RPBE//r²SCAN+rVV10 run on bare Cu(111) surface, reaction Si2Cl6 → Si(SiCl3)Cl2* + Cl*, surface cell area 0.88 nm² (remark: r2SCAN+rVV10 missed its lab check on barriers; a lower, reacted state exists) finished: activation barrier relative to the adsorbed state = 1.37 eV
scalar-relativistic r²SCAN run on free pair of neutral phosphorus and argon atoms, lowest-energy state found, μ > 0 for Ar(δ+) polarity finished: dipole moment μ at an interatomic distance of 1 Å = 3.14 D, dipole moment μ at an interatomic distance of 1.1 Å = 3.31 D, dipole moment μ at an interatomic distance of 1.2 Å = 3.49 D, dipole moment μ at an interatomic distance of 1.3 Å = 3.64 D, dipole moment μ at an interatomic distance of 1.4 Å = 3.73 D, dipole moment μ at an interatomic distance of 1.5 Å = 3.75 D
r²SCAN+rVV10 run on free-standing (112) slab of tetragonal (P42/nmc) HfO2 with 5 cation layers, symmetry-restricted bare slab, Miller indices for a 3.6 × 3.6 × 5.2 Å cell (remark: not checked against measurements; keeps its phase only while its symmetry is held) finished: vertical distance from cation layer 1 to cation layer 2, counted from the surface and averaged over the upper and lower faces = 1.450 Å, vertical distance from cation layer 2 to cation layer 3, counted from the surface and averaged over the upper and lower faces = 1.933 Å
DFT-HSE06 run on tetragonal lead titanate (space group P4mm, No. 99), hydrogen interstitial (H_i), chemical potentials referenced to the elemental phases (remark: a lower state may be missing; not checked against measurements) finished: formation energy with the Fermi level at midgap = 0.18 eV, equilibrium charge state for a mid-gap Fermi level = 1 e, E_form at the VBM (q = +1) = -1.40 eV, E_form at the VBM (q = 0) = 1.37 eV, E_form at the VBM (q = -1) = 4.34 eV
DFT-r2SCAN run on In-Ga-Zn oxide (amorphous, 1:1:4 metal atomic ratio), O atom (bonded to 1 In and 3 Zn; 3.19 Å from the defect) at an O vacancy (charge 0; the missing O was bonded to 1 In, 1 Ga and 2 Zn; nearest metals Ga at 1.6 Å, Zn at 1.7 Å, In at 2.4 Å, Zn at 2.6 Å and Zn at 3.3 Å) (remark: such values missed their lab check; a learned potential made the glass) finished: C_Q(¹⁷O) = 2.92 MHz, EFG asymmetry parameter η = 0.72
transition-state theory on r²SCAN+rVV10 run on bare Pt(111), reaction Hf(OtBu)4 → Hf(OtBu)3* + OtBu* (Hf(OtBu)4 = tetrakis(tert-butoxo)hafnium), 1.67 nm² cell, gas at 10 Pa (remark: this method missed its lab check on sticking probabilities; its electronic state is in doubt; the product can fall back, so it assumes a further step that takes 1 s; the saddle may be that of another motion; with estimated vibrations) finished: log10 of the net rate per site in s⁻¹ at 150 °C, ignoring competing reactions = -0.2, log10 of the net rate per site in s⁻¹ at 250 °C, ignoring competing reactions = -0.3, log10 of the net rate per site in s⁻¹ at 350 °C, ignoring competing reactions = -0.4, log10 of the net rate per site in s⁻¹ at 450 °C, ignoring competing reactions = -0.4
r²SCAN+rVV10 run on layered hexagonal (held flat) ZnO with Mg on 66.7% of the cation sites, clamped to the wurtzite phase's (0001) plane at +2% biaxial strain, one quasi-random Mg32Zn16O48 cell finished: cell volume per cation = 21.04 Å^3, c/a = 1.325, mean of the two in-plane normal stresses (positive in tension) = -14.0 GPa
DFT-r2SCAN run on Ir (space group Fm-3m), in compression along [110], other stresses relaxed (remark: past the first instability in r2SCAN) finished: ε_trans along [001] at ε_axial = −12% = 5.4 %, ε_trans along [001] at ε_axial = −14% = 7.1 %, ε_trans along [001] at ε_axial = −16% = 9.8 %, ε_trans along [001] at ε_axial = −17.4% = 13.4 %, ε_trans along [001] at ε_axial = −18% = 15.2 %, ε_trans along [001] at ε_axial = −18.5% = 18.3 %